compound, space group, case, method, avg. surface energy γ_s [J/m2], tensile surface stress averaged over both faces and all in-plane directions [N/m]
PPt3Y, No. 99, "(100) surface plane, terminated by Pt2P over YPt and, on the other side, terminated by YPt over Pt2P", DFT-r2SCAN, 1.66, 2.3
Ag2HgS4Si, No. 121, "(101) surface plane, terminated by half a layer of Hg over S", DFT-r2SCAN, 0.32, -0.1